According to r²SCAN, a neutral C vacancy in RbCrC2O6 (R-3) (40-atom cell) has a net magnetic moment of the simulation cell (spin only) of 8 μB and a maximum local spin moment of 2.591 μB.

According to r²SCAN+SOC, Sn2Zr3Se8 (#12) has a hole effective mass (harmonic mean over directions) of 0.521 m₀.

According to r²SCAN, RuAl8 (110) (#139) (11.9-Å-thick slab) has an average nearest-neighbour interatomic distance of 2.693 Å, a distance between the top and bottom atomic planes of the slab of 10.10 Å and a minimum interatomic distance of 2.671 Å.

According to HSE, neutral antisite Pd on the Zr sublattice (12-fold site) in Zr6PdTe2 (#157) (27-atom cell, chemical potentials of the pure elements) (remark: doubtful: it includes the strain energy of another functional's geometry) has an E_f of 0.22 eV.

According to r²SCAN, In replacing Bi (next to 1 Bi, 6 Ca and 1 Zn) in Ca2Zn2Bi3 (#2) (1 of 12 replaced) has a ΔE_sub of 0.62 eV.

At the GGA-PBEsol level, GdCd3 (#194) shows a total magnetic moment per atom of 1.82 μ_B/atom.

According to r²SCAN, neutral C in an interstitial position in NiGe2 (nickel digermanide) (#225) (Ni-rich limit, 24-atom supercell) has an E_f of 4.06 eV.

According to SevenNet-0 (machine-learned potential), Si3CO8 (#5) has a formation enthalpy of -2.30 eV per atom.